Calculated properties

Substitutional Zn on the Cd site (ZnCd) in Cu$_{2}$CdSnTe$_{4}$ (I-42m) (1 out of 4) was studied in SevenNet-0 (machine-learned potential), where its energy of substitution equals -0.04 eV.
A sheet of CrS2 (R3m) (1 layer) was studied in rMGGAC (remark: doubtful), where its direction-averaged hole mass m$_{h}$ (harmonic mean) equals 0.870 mₑ.
A Co substitutional (CoCu) in Cu (x_Co = 6.25%) was studied in DFT (PBEsol), where its density of states N(E) averaged over approximately E$_{F}$ ± 0.4 eV equals 0.479 states/eV per atom, its spin polarisation near the Fermi level equals -32.35 %, its total spin moment per cell equals 0.917 Bohr magnetons and its maximum site-projected spin moment equals 1.020 Bohr magnetons.
Within optB88-vdW, the neutral C self-interstitial (C$_{\mathrm{i}}$) in Ni$_{6}$In$_{2}$C (Fm-3m) (supercell of 36 atoms) is found to have a density of states N(E) averaged over approximately E$_{F}$ ± 0.4 eV of 0.570 states/eV per atom.
Within DFT (PBEsol), the (110) surface of HfTi2V2N5 (I4/mmm) (6.3 Å film) is found to have a work function φ of 3.11 eV.
InRhF6 (C2/m) was studied in r2SCAN+D3(BJ), where its formation energy per atom equals -2.23 eV/atom.
Within HISS+SOC, an atomically thin sheet of Ga$_{2}$TeS (P6$_{3}$mc) (number of layers: 4) is found to have a theoretical lowest direct bandgap of 0.158 eV.
Within HSE06 hybrid DFT, a Sc$_{8}$InS$_{4}$(101) slab (I4/m) (3.4 Å thick layer) is found to have a theoretical bandgap energy of 0.00 eV.
Mg$_{4}$Sc$_{6}$HfZr (I4/mmm) was studied in r2SCAN meta-GGA, where its theoretical bandgap energy equals 0.00 eV.
Li$_{4}$ZrTiO$_{6}$ (C2) was studied in DFT-LDA (remark: doubtful: it includes the strain energy of another functional's geometry), where its excess enthalpy over a mechanical mixture of C2/c Li$_{2}$TiO$_{3}$ and C2/c Li$_{2}$ZrO$_{3}$ equals 4.284 meV per atom.
Within DFT (PBEsol), a neutral vacant Au site (VAu) (next to 6 Au and 6 Pt) in Pt$_{4}$Au$_{5}$ (I4/mmm) (27-atom supercell, Pt-rich conditions) is found to have an E$_{f}$ of 1.24 eV.
Within r2SCAN meta-GGA, a SrZnO$_{2}$(100) slab (Pnma) (11.6 Å thick layer) (remark: doubtful: the cells may differ in a second way, such as a distortion that only some of them made, so their differences needn't come from the stated change) is found to have an E$_{vac}$ − E$_{CBM}$ of 3.66 eV.